First-principles data

compound & space group & method & remark & result \\
\hline
CePrBr$_{5}$ & P2$_{1}$/m & DFT-HSE06 & 4f levels left out & calculated lowest direct bandgap 1.26 eV \\
TaPd$_{2}$Cu & I4/mmm & DFT-r2SCAN & - & ε′(633 nm) 13; dielectric loss factor ε″ at 633 nm wavelength 22 \\
Mn3GaC2 & P63/mmc & DFT-r2SCAN & - & manganese 3d density of states at the Fermi energy per eV per manganese atom 0.26; gallium 4s density of states at the Fermi energy per eV per gallium atom 0.016; gallium 4p density of states at the Fermi energy per eV per gallium atom 0.13; carbon 2p density of states at the Fermi energy per eV per carbon atom 0.077 \\
Ni2P2O7 & C2/m & r2SCAN+U & - & pressure coefficient of the band gap dE_g/dP 24.9 meV/GPa; calculated change in band gap per unit volumetric strain -3.68 eV; calculated logarithmic volume derivative of the minimum direct bandgap -3.88 eV; volume dependence of the magnetic moment, ∂ln m/∂ln V 0.02; bulk modulus under hydrostatic loading 148 GPa \\